(NO2)IrF6 in Cmmm, No. 65 by HSE06 hybrid DFT => theoretical E_gap 2.1 eV
CaTaN2 in P63/mmc by r2SCAN meta-GGA => theoretical E_gap 0.0 eV
Cs3La4AgTe8 in R3m, No. 160 by r2SCAN meta-GGA => theoretical E_gap 1.7 eV
Al8OsW11O48 in P2 by r2SCAN meta-GGA => theoretical E_gap 1.3 eV